Simulation summary

With r²SCAN, we obtain for Cd5ZnS4TeSe [#6] a volume per atom of 26 Å³ per atom.
Calculations on InSiTe3 [#162] (+0.5% (0001) biaxial strain) with HSE06+D3 yield a calculated energy gap of 1.0 eV.
With PBEsol, we obtain for Hg2Sn2STe3 [#47] a DOS within ~0.2 eV of E_F of 0.366 states/eV per atom.
With r²SCAN, we obtain for TaCoIr [#47] a unit-cell edge length a of 3.774 Å, a cell length b of 3.779 Å, a unit-cell parameter c of 11.78 Å, a ρ_calc of 17.08 g/cc and a nearest-neighbor distance averaged over all atoms of 2.640 Å.
With PBEsol+DMFT, we obtain for MnFe2Al4 [#166] (at p = 20 GPa) a max. long-lived d moment (PM state) of 2.715 μB and a largest instantaneous d-electron local moment of 3.020 μB.
With PBEsol, we obtain for ordered Ba0.5Sr0.5O [#187] (uniaxial strain ε = -1% along [11-20]) (remark: without LO-TO splitting) a highest optical phonon frequency at Γ of 451 1/cm.
With r²SCAN, we obtain for BaLuTe2F [#123] a Voigt–Reuss–Hill shear modulus of 29.68 GPa, a VRH-averaged elastic modulus E of 74.49 GPa, an elastic constant C11 of 107.2 GPa, an elastic constant C12 of 26.05 GPa and an elastic constant C13 of 12.87 GPa.
Calculations on NiLi8 [#139] with PET-OMat-S (machine-learned potential) yield an enthalpy of formation of 0.0 eV atom⁻¹.
Calculations on D022-MgAl3 with PET-OMat-S (machine-learned potential) yield a bulk modulus B_0 of 62 GPa.
With MS-B86bl, we obtain for Nb4Fe5Ge [#123] a calculated energy gap of 0.0 eV.
Calculations on FePt5 [#12] (+1% (100) biaxial strain) with PBEsol yield a unit-cell edge length a of 11.85 Å, a cell length b of 2.763 Å, a unit-cell parameter c of 5.533 Å, a ρ_calc of 19.45 g/cc, a nearest-neighbor distance averaged over all atoms of 2.692 Å and a minimum first-shell distance around Fe of 2.676 Å.
Calculations on FePt6Hg [#123] with SevenNet-l3i5 (machine-learned potential) yield a Voigt–Reuss–Hill shear modulus of 66.26 GPa, a VRH-averaged elastic modulus E of 181.7 GPa, an elastic constant C11 of 290.7 GPa, an elastic constant C12 of 205.0 GPa, an elastic constant C13 of 205.8 GPa and an elastic constant C33 of 298.5 GPa.
Calculations on MgZnSe2 [P4/mmm] with WC yield a DOS within ~0.2 eV of E_F of 0.265 states/eV per atom, a mean Fermi velocity ⟨v_F⟩ of 2.914 10⁵ m/s, a Voigt–Reuss–Hill shear modulus of 42.86 GPa, a VRH-averaged elastic modulus E of 107.9 GPa, an elastic constant C11 of 132.3 GPa and an elastic constant C12 of 48.33 GPa.
With PBEsol+DMFT, we obtain for SrNi2P2 [#139] (+1.2% (110) biaxial strain) a max. long-lived d moment (PM state) of 0.054 μB, a largest instantaneous d-electron local moment of 1.004 μB and a mass enhancement m*/m of 1.196.
With r²SCAN, we obtain for HfTa3SiC2 [Cmcm] (on the lattice of HfZr3SiC2) a DOS within ~0.4 eV of E_F of 0.433 states/eV per atom.
Calculations on CsNaTeSe [#156] with PBEsol (remark: doubtful: two programs disagree under PBEsol) yield a directionally averaged hole effective mass (harmonic mean) of 1.519 m_0.